Calculated properties

| Crystal | Space group | Case | Theory | Result |
|---|---|---|---|---|
| Ge₂HfN₈Si₃ | R-3m | - | AM05 | calculated widest gap near the Fermi level 0.987 eV; calculated gap between filled and empty levels 0.987 eV |
| AsCdCs | P4/nmm | (100) face, slab thickness = 13.8 Å | r2SCAN+rVV10 | surface energy 0.49 J/m2 |